First-principles data

Compound  Functional  Remark  Harmonic free energy of adsorption at 10 Pa (200 °C) [eV]  Harmonic free energy of adsorption at 10 Pa (300 °C) [eV]  Harmonic free energy of adsorption at 10 Pa (400 °C) [eV]
SiF₃CH₃(ads) on the mixed Mo–Si termination of tetragonal MoSi₂(110)  r²SCAN+rVV10//rev-vdW-DF2  the same calculation in rev-vdW-DF2 missed its lab check on binding energies  0.66  0.89  1.11
SiH₃N(CH₃)₂ adsorbate on Mo(110)  RPBE//rev-vdW-DF2  the same calculation in rev-vdW-DF2 missed its lab check on binding energies; some starts fell apart, so it may be short-lived  -0.33  -0.03  0.27
cyclo[CH₂CH₂CH₂CHCH] adsorbed on silicon-terminated C54-TiSi₂(111)  r²SCAN+rVV10//rev-vdW-DF2  the same calculation in rev-vdW-DF2 missed its lab check on binding energies  0.50  0.78  1.06
CH₃NC(CH₃)NCH₂ adsorbate on Ru(10-11)  optB88-vdW//rev-vdW-DF2  the same calculation in rev-vdW-DF2 missed its lab check on binding energies  -2.25  -1.95  -1.66